Compound  Case  Functional  Remark  ZPE correction to the barrier [eV]  Zero-point correction to ΔE_rxn [eV]
otherwise clean germanium (001)-(2×1) surface  reaction NH* → N* + H* (decomposition of an adsorbed fragment; the group's H moves to a surface Ge atom that is bonded to its site) bridging neighbouring atoms of two dimers in one row (Ge and Ge), slab model with a 2.56 nm² lateral cell  r²SCAN+rVV10  the surface rearranged as it relaxed  -0.18  -0.11